First-principles data

BaNdNbVO6 (P-42_1m) by r²SCAN => cell volume per atom 12.8 A^3/atom
Ba3Sc2IrO9 (P-3m1) by derived from Berry phases for the Born charges (r²SCAN) => largest principal Born effective charge of Sc 5.10 e
Nb3Mo2ReAl2 (C2) by r²SCAN => width of the energy window where the principal components of Re ε differ in sign 0.00 eV, chroma in the L*a*b* color space 2, L* 79, red–green coordinate a* 1, b* (yellowness/blueness) -1, minimum plasma frequency over polarization directions 2.49 eV
GeSi7C8 (P-4m2), carriers: electrons by a model fitted to full electron-phonon transport (PBEsol, on bands fitted to HSE06's) => peak directionally averaged thermoelectric power factor for electrons, predicted by a model fit to full matrix elements 110 μW/(cm K²)
Rb4SnO4 (P-1) by r²SCAN => modulus of rigidity 13 GPa, elastic modulus (E) 34 GPa
β-B2O3 (Cmc21) by HSE => computed smallest direct gap 10.89 eV
TiV4B6 (Cmmm) by r²SCAN => line resistivity at 8 nm linewidth and 300 K (square cross-section, r2SCAN) 28.2 micro-ohm cm
ordered ScSbSe0.25S2.75(1-10) slab (P1) by r²SCAN => specific surface energy 0.46 J/m²